First-principles data

Formula	Space group	System	Method	Remark	Result
TaNbC2	P4/mmm	-	SevenNet-l3i5 (machine-learned potential)	-	average volume per atom 11.3 Å³/atom
GeWTe3	-	sheet, on the lattice of GeCrTe3	PBEsol	-	ionization potential (IP) 4.42 eV
MoO3	-	sheet, -2% biaxial strain in its plane	WC	-	ionization potential (IP) 8.06 eV
Sr$_{2}$SnGeF$_{8}$	P4mm	-	r²SCAN+rVV10	-	average volume per atom 14.7 Å³/atom
Fe2STe	-	sheet, +2.4% uniaxial strain in its plane, at right angles to a shortest lattice vector	PBEsol	doubtful	a-axis lattice constant 3.642 Å; unit-cell parameter b 7.312 Å; mean nearest-neighbour (NN) spacing 2.202 Å; z$_{max}$ − z$_{min}$ of the atomic positions 3.229 Å; minimum first-shell coordination distance d$_{min}$ of S 2.117 Å; maximum distance from S to its first-shell neighbors 2.153 Å
Ru$_{5}$Co intermetallic	P$\bar{6}$m2	-	optB88-vdW	-	magnetic moment per atom 0.19 μB per atom
Cd2ZnS2Se	Imm2	+2% uniaxial strain along [100]	PBEsol	-	a-axis lattice constant 4.151 Å; unit-cell parameter b 12.16 Å; length of lattice vector c 5.713 Å; ρ 4.989 g/cm3; mean nearest-neighbour (NN) spacing 2.415 Å; minimum first-shell coordination distance d$_{min}$ of Zn 2.319 Å
PtNiSi (platinum nickel silicide)	P3m1	-	PBE	-	electronic density of states near the Fermi level (within about 0.2 eV) 0.394 states/eV per atom
CoNiGe$_{2}$Si$_{2}$	R$\bar{3}$m	+3.38% shear strain between [1-100] and [0001]	LDA	-	electronic density of states near the Fermi level (within about 0.2 eV) 0.206 states/eV per atom; strain-induced change in total energy 2.715 meV atom⁻¹; shear stress 1.943 GPa
Bi2CrCoO6	P4mm	-	SevenNet-0 (machine-learned potential)	-	average volume per atom 12.2 Å³/atom
BaCaMg$_{4}$As$_{4}$ (barium calcium magnesium arsenide)	P2/m	-2.4% biaxial strain in the (001) plane	PBEsol	-	strain-induced change in total energy 9.743 meV atom⁻¹; direction-averaged in-plane stress σ$_{ip}$ (positive for tension) -2.689 GPa
CuAl$_{2}$ intermetallic	I4/mmm	-	r²SCAN+rVV10	-	electronic density of states near the Fermi level (within about 0.2 eV) 0.366 states/eV per atom
Zr$_{4}$Bi$_{5}$P$_{3}$ (zirconium bismuth phosphide)	Pm	-	LDA	-	ρ 8.907 g/cm3; mean nearest-neighbour (NN) spacing 2.780 Å; a-axis lattice constant 6.833 Å; unit-cell parameter b 3.663 Å; length of lattice vector c 11.20 Å; cell angle beta (conventional cell) 91.59 deg
Mg3Zn5SSe7	Pm	+3% biaxial strain in the (010) plane, other dimensions held	PBE	-	conduction-band effective mass 0.13 m_0
Cs3IBr2	P-6m2	-	PBEsol+D3(BJ)	-	C$_{13}$ 11.46 GPa; C$_{33}$ 26.13 GPa; C$_{44}$ 10.62 GPa; ν$_{VRH}$ 0.349; polycrystalline longitudinal sound velocity 2.196 km/s; polycrystalline shear wave velocity 1.056 km/s
Cu	Fm-3m	at 9 GPa	ADP (force field)	-	enthalpy difference with respect to the hcp phase -5.720 meV atom⁻¹